RPBE run on stishovite (SiO2) (P42/mnm), (110) surface, 15.0 Å film finished: ionization energy = 7.77 eV; vs experiment: SiO2 (amorphous): ionisation energy 9.4 eV
LDA run on rock-salt silver monochloride (001) (Fm-3m), thickness t = 11.2 Å finished: ionization energy = 5.97 eV; vs experiment: AgCl (Fm-3m): ionisation energy 6 eV (photoemission threshold)
HSE06 run on stannous sulfide (SnS) (Pnma), (010)-oriented surface, thickness t = 8.1 Å finished: ionization energy = 5.50 eV; vs experiment: SnS (Pnma): ionisation energy 4.71 eV (single crystal, 300 K, XPS)
HSE06@PBE run on SC16 aluminium arsenide (001), thickness t = 7.0 Å finished: ionization energy = 5.99 eV; vs experiment: AlAs (F-43m): ionisation energy 6 eV
PBE run on magnesium metastannate (MgSnO3) (C2/m), (001)-oriented surface, thickness t = 6.0 Å finished: ionization energy = 6.84 eV
HSE06@PBE run on SnGeSeTe (P2_1/m), sheet, 4-layer slab finished: ionization energy = 4.83 eV
r2SCAN+D3(BJ) run on Zn2PBr (P3m1), sheet, 2-layer slab finished: ionization energy = 4.13 eV
SCAN run on Pt2Se3Te, sheet (remark: doubtful) finished: ionization energy = 4.70 eV
AM05 run on HfO2 (Pca21), (100) surface, 7.8 Å film finished: ionization energy = 7.02 eV
PBE0@PBE run on zircon-type ZrSiO4 (110), thickness t = 9.4 Å finished: ionization energy = 9.48 eV
PBEsol run on diindium trioxide (In2O3), (0001) film, approximately 10 Å thick, with Y on the outermost In sites finished: ionization energy = 3.78 eV
PBEsol run on Pb4S2SeTe (100) (C2/m), thickness t = 7.0 Å finished: ionization energy = 5.22 eV
r2SCAN+rVV10 run on Cd2SSe (110) (P4/mmm), thickness t = 11.1 Å finished: ionization energy = 5.36 eV
PBE+D3(BJ) run on lanthanum aluminium oxide (LaAlO3) (I4/mcm), (100)-oriented surface, thickness t = 10.8 Å finished: ionization energy = 6.14 eV
PBE run on WMo2S6, neutral vacancy on the S sublattice in a sheet, calculated in a cell of 36 atoms finished: ionization energy = 5.79 eV
r2SCAN run on In2Ga2As3Sb (11-20) (R3m), thickness t = 10.6 Å finished: ionization energy = 5.01 eV
rev-vdW-DF2 run on InGa3Se4 (Cm), sheet, number of layers: 1 (remark: doubtful) finished: ionization energy = 6.02 eV
PBEsol run on In3GaN4 (Cm), (010) surface, 5.2 Å film finished: ionization energy = 5.30 eV
PBE run on LaSbTe (100) (P4/nmm), thickness t = 4.4 Å finished: ionization energy = 4.71 eV
LDA run on In2Al3P2As3 (11-20) (R3m), thickness t = 4.0 Å finished: ionization energy = 5.71 eV
BLYP run on HfSiO4 (Cmmm), (010) surface, 9.7 Å film finished: ionization energy = 6.51 eV
r2SCAN run on SnPtTeSSe2, sheet (remark: doubtful) finished: ionization energy = 5.60 eV
r2SCAN run on AgTlTe (010) (Pnma), thickness t = 9.9 Å finished: ionization energy = 4.90 eV
PBE run on orthorhombic MgSiN2 (Pna21), (010) surface, 9.7 Å film finished: ionization energy = 5.47 eV